Simulation summary

tetragonal Ta₂FeRh (#123) / DFT-r2SCAN / D(E_F) with spin-orbit interaction: 1.01 per eV per atom / E_coh with spin-orbit coupling: 6.44 eV atom⁻¹
Cs2Mo4O13 (P-1) / DFT-r2SCAN / Cs 5p electron count per atom (filled states): 6.0 / mean energy of the filled cesium 5p states measured from the valence band edge: -5.40 eV / Mo 4d electron count per atom (filled states): 3.4 / mean energy of the filled molybdenum 4d states measured from the valence band edge: -3.57 eV / O 2p electron count per atom (filled states): 4.7 / mean energy of the filled oxygen 2p states measured from the valence band edge: -1.95 eV
hexagonal Ti₄InSnN₂ (#187) / DFT-r2SCAN / principal EFG component V_zz at the N site: 0.01 ×10²¹ V/m²
orthorhombic K₂P₂S₆ (#71) / r2SCAN+rVV10 / n-type DOS effective mass: 1.7 m0 / N_c at 300 K: 5.6e+19 cm^-3 / energy offset of the second conduction band from the first: 0.72 eV / hole effective mass: 1.0 m0 / hole DOS effective mass: 3.2 m0 / N_V (300 K): 1.4e+20 cm^-3
triclinic CsV₂Br₈ (#2) / r2SCAN+U+rVV10 / average QTAIM atomic volume of Cs: 39.0 Å3 / average QTAIM atomic volume of V: 11.3 Å3 / average QTAIM atomic volume of Br: 38.7 Å3
Sr3P6O6N8 (P-3) / DFT-r2SCAN / P 3p electron count per atom (filled states): 1.4 / mean energy of the filled phosphorus 3p states measured from the valence band edge: -6.71 eV / O 2p electron count per atom (filled states): 5.1 / mean energy of the filled oxygen 2p states measured from the valence band edge: -3.59 eV / N 2p electron count per atom (filled states): 4.5 / mean energy of the filled nitrogen 2p states measured from the valence band edge: -3.74 eV
monoclinic MnCr₂Se₃S (#8) / DFT-r2SCAN / single-crystal elastic constant C11: 106 GPa / single-crystal elastic constant C12: 44.3 GPa / single-crystal elastic constant C13: 32.8 GPa / single-crystal elastic constant C22: 138 GPa / single-crystal elastic constant C23: 35.0 GPa / single-crystal elastic constant C33: 119 GPa
tetragonal MgTi₂NiPt₂Zn₂ (#115) / DFT-r2SCAN / principal EFG component V_zz at the Mg site: 0.31 ×10²¹ V/m² / asymmetry parameter η of the Mg EFG tensor: 0.01 / absolute value of eQV_zz/h at the magnesium nucleus: 1.47 MHz / highest Mg NQR frequency: 0.441 MHz / principal EFG component V_zz at the Ti site: -0.60 ×10²¹ V/m² / asymmetry parameter η of the Ti EFG tensor: 0.03
orthorhombic CaIrInGa (#36) / DFT-r2SCAN / atomic volume: 21 Å^3/atom
Cs4CaMg3F12 (R-3m) / r2SCAN shifted to the HSE06 gap / long-wavelength limit of the optical refractive index n_∞: 1.49 / high-frequency dielectric constant: 2.21 / n(589 nm): 1.50 / Δn(λ → ∞): 0.003 / Δn(589 nm): 0.003 / Abbe number: 96
tetragonal K₅AgI₄ (#139) / r2SCAN+rVV10 / ab-plane effective electron mass: 0.40 m0
orthorhombic BaPdSn₂ (#63) / DFT-r2SCAN / interband ε_2 at 0.5 eV: 41 / interband ε_2 at 0.75 eV: 25 / interband ε_2 at 1 eV: 19 / interband ε_2 at 1.25 eV: 14 / interband ε_2 at 1.5 eV: 13 / interband ε_2 at 2 eV: 11
trigonal YScCo₂Ge₂ (#164) / DFT-r2SCAN / average Bader charge of Y: 1.71 e / average Bader charge of Sc: 1.47 e / average Bader charge of Co: -0.51 e / average Bader charge of Ge: -1.08 e
tetragonal Nb₅Fe₄Si₄ (#87) / DFT-r2SCAN / net spin moment: 0.0 μ_B/atom
rhombohedral CaHg₂TeO₆ (#148) / DFT-r2SCAN / energy spacing of the two uppermost valence bands: 0.00 eV
Mg8Pd2Bi (C2/m) / DFT-r2SCAN / Pd 4d electron count per atom (filled states): 9.7 / mean energy of the filled palladium 4d states measured from the Fermi level: -3.43 eV / Bi 6s electron count per atom (filled states): 1.9 / mean energy of the filled bismuth 6s states measured from the Fermi level: -11.42 eV / Bi 6p electron count per atom (filled states): 4.8 / mean energy of the filled bismuth 6p states measured from the Fermi level: -3.00 eV
hexagonal boron nitride (#187) / r2SCAN+rVV10 / nearest-neighbour B–N distance: 1.44 Å
tetragonal AcRuAsH (#129) / DFT-r2SCAN / volume-specific absorption cross-section σ_abs/V of a small sphere in H₂O (400–700 nm): 15 μm²/μm³ / volume-specific absorption cross-section σ_abs/V of a small sphere in H₂O (700–1350 nm): 6.7 μm²/μm³
Ba4HgI5 (Immm) / r2SCAN+rVV10 / n-type DOS effective mass: 3.0 m0 / N_c at 300 K: 1.3e+20 cm^-3 / energy distance to the next-lowest conduction band with the same spin orientation: 0.07 eV / hole effective mass: 0.72 m0 / hole DOS effective mass: 1.1 m0 / N_V (300 K): 2.7e+19 cm^-3
monoclinic La₃AgFe₄O₁₂ (#6) / r2SCAN+U / Ag 4d electron count per atom (filled states): 9.9 / mean energy of the filled silver 4d states measured from the Fermi level: -1.74 eV / La 5d electron count per atom (filled states): 1.1 / mean energy of the filled lanthanum 5d states measured from the Fermi level: -3.53 eV / La 4f electron count per atom (filled states): 0.2 / mean energy of the filled lanthanum 4f states measured from the Fermi level: -2.60 eV
tetragonal Sc₂Mn₂Ge₂C (#139) / DFT-r2SCAN / net spin moment: 0.0 μ_B/atom
monoclinic Ag₃(O₂)F₂ (#12) / DFT-r2SCAN / Ag 4d electron count per atom (filled states): 9.8 / mean energy of the filled silver 4d states measured from the Fermi level: -2.81 eV / O 2p electron count per atom (filled states): 4.3 / mean energy of the filled oxygen 2p states measured from the Fermi level: -5.12 eV / F 2p electron count per atom (filled states): 5.7 / mean energy of the filled fluorine 2p states measured from the Fermi level: -4.87 eV
orthorhombic RhNbO₄ (#65) / DFT-HSE06 / calculated minimum direct band gap: 0.77 eV / calculated SOC-corrected band gap: 0.82 eV / calculated min. direct gap (incl. SOC): 0.82 eV
K3ScSb2O6 (P-3m1) / DFT-r2SCAN / hole eff. mass (ab plane): 1.1 m0 / m_h* (∥ c): 1.4 m0